Calculated properties

We ran r²SCAN+rVV10 on Ga₂MgTe₄ [P4̄2m] and found that its electron density of states mass is 0.21 m_e, its effective density of conduction states at 300 K is 2.4e+18 per cm³, its distance to the next conduction band is 0.00 eV, its hole mass is 0.72 m_e, its hole density of states mass is 3.0 m_e and its effective density of valence states at 300 K is 1.3e+20 per cm³.
We ran r²SCAN+rVV10 on Sn₂SrTe₃ [Pmc2₁] and found that its electron density of states mass is 0.36 m_e, its effective density of conduction states at 300 K is 5.3e+18 per cm³, its distance to the next conduction band is 0.31 eV, its hole mass is 0.54 m_e, its hole density of states mass is 1.3 m_e and its effective density of valence states at 300 K is 3.9e+19 per cm³.
We ran DFT (r2SCAN) on AlLiSi₄O₁₀ petalite and found that its electron density of states mass is 0.54 m_e, its effective density of conduction states at 300 K is 9.9e+18 per cm³, its distance to the next conduction band is 1.20 eV, its hole mass is 6.1 m_e, its hole density of states mass is 8.8 m_e and its effective density of valence states at 300 K is 6.5e+20 per cm³.
We ran DFT (r2SCAN) on NpSr₄N₅ [I4] and found that its electron density of states mass is 15 m_e, its effective density of conduction states at 300 K is 1.5e+21 per cm³, its distance to the next conduction band is 0.40 eV, its hole mass is 2.0 m_e, its hole density of states mass is 4.2 m_e and its effective density of valence states at 300 K is 2.1e+20 per cm³.
When C10H4F2O2S [Pnma] is calculated with r²SCAN+rVV10, the electron density of states mass is 5.4 m_e, the effective density of conduction states at 300 K is 3.2e+20 per cm³, the distance to the next conduction band is 0.00 eV, the hole mass is 16 m_e, the hole density of states mass is 15 m_e and the effective density of valence states at 300 K is 1.4e+21 per cm³.
When C₁₈H₃₂Cl₂N₁₂O₄Zn [P1̄] is calculated with r²SCAN+rVV10, the electron density of states mass is 2.5 m_e, the effective density of conduction states at 300 K is 9.6e+19 per cm³, the distance to the next conduction band is 0.24 eV, the hole mass is 14 m_e, the hole density of states mass is 9.8 m_e and the effective density of valence states at 300 K is 7.7e+20 per cm³.
When UBiBa₂S₆ [C2/m] is calculated with r²SCAN+rVV10, the electron density of states mass is 4.1 m_e, the effective density of conduction states at 300 K is 2.1e+20 per cm³, the distance to the next conduction band of its spin is 0.04 eV, the hole density of states mass is 26 m_e, the effective density of valence states at 300 K is 3.3e+21 per cm³ and the distance to the next valence band of its spin is 0.31 eV.
We ran DFT (r2SCAN) on CuCs₂H₅ [I4mm] and found that its electron density of states mass is 1.9 m_e, its effective density of conduction states at 300 K is 6.7e+19 per cm³, its distance to the next conduction band is 2.46 eV, its hole mass is 2.1 m_e, its hole density of states mass is 4.0 m_e and its effective density of valence states at 300 K is 2e+20 per cm³.